Computed values

1. WSi₂ (tungsten silicide) in I4/mmm, #139, 0.2 at.% Si-rich: PBEsol + dilute-defect thermodynamics (remark: the same calculation in r2SCAN missed its lab check on diffusion in compounds; may not be converged with the cell's size) effective activation energy at 300 °C of diffusion by the Si vacancy, formation plus migration (along c) 4.20 eV, effective activation energy at 300 °C of diffusion by the W vacancy, formation plus migration (along c) 7.48 eV, effective activation energy at 300 °C of diffusion by the Si interstitial, formation plus migration (along c) 7.23 eV
2. MoSi₂ (moly disilicide) in I4/mmm, #139, 0.2 at.% Mo-rich: PBEsol + dilute-defect thermodynamics (remark: the same calculation in r2SCAN missed its lab check on diffusion in compounds; may not be converged with the cell's size) effective activation energy at 300 °C of diffusion by the Si vacancy, formation plus migration (in the basal plane) 1.58 eV, effective activation energy at 300 °C of diffusion by the Mo antisite-vacancy pair, formation plus migration (in the basal plane) 1.25 eV, effective activation energy at 300 °C of diffusion by the Si interstitial, formation plus migration (in the basal plane) 6.89 eV